Formula & Space group & Theory & Remark & Spin moment of Cu [μB] \\
\hline
chalcanthite (CuSO$_4$·5H$_2$O) & - & r2SCAN+U+rVV10 & - & 0.80 \\
Br2 Cu1 O2 Sr2 & No. 139 & revPBE & it relaxed far from the starting structure & 0.00 \\